First-principles data

According to WC, La₂YLuO₆ (space group P3m1) has an electron band mass of 1.68 m0.
According to SCAN, B₅P₃As₂ (space group R3m) has an electron band mass of 0.31 m0.
According to GLLB-SC, SnSi₅Ge₆ (space group P4̄m2) has an electron band mass of 0.30 m0.
At the DFT (LDA) level, cubic K2SiF6 (space group Fm-3m) shows an electron band mass of 0.54 m0.
According to PBEsol+D3(BJ), beta-MgCl₂ ((0001)-plane biaxial strain: +1%) has an electron band mass of 0.36 m0.
According to RPBE, LiLaW₂Se₈ (space group I4̄) has an electron band mass of 0.82 m0.
According to DFT-r2SCAN, HfZr₃O₈ (space group C222) has an electron band mass of 0.65 m0.
According to DFT (LDA), YGaAl2N4 (space group P-42m) has an electron band mass of 0.24 m0.
At the DFT-PBEsol level, AgYO2 (space group R-3m) shows an electron band mass of 0.30 m0.
According to DFT-PBEsol, Ta₂O₅ (space group Cmmm) ((010)-plane biaxial strain: -0.5%) (remark: doubtful) has an electron band mass of 0.38 m0.
According to r²SCAN+rVV10, ScPb₂SbO₆ (space group P4/mmm) ((100)-plane biaxial strain: +1.2%) has an electron band mass of 0.30 m0.
According to DFT (LDA), Sn₂SSe₃ (space group P3̄m1) has an electron band mass of 0.32 m0.
At the GLLB-SC level, Cs2PtBr6 (space group Fm-3m) shows an electron band mass of 0.83 m0.
At the DFT-PBEsol level, YNbO4 (space group Cmmm) shows an electron band mass of 0.83 m0.
According to PBEsol+D3(BJ), Al₃As₂Sb (space group Cm) has an electron band mass of 0.09 m0.
According to DFT-PBE, PbSi₃C₄ (space group Cm) has an electron band mass of 0.47 m0.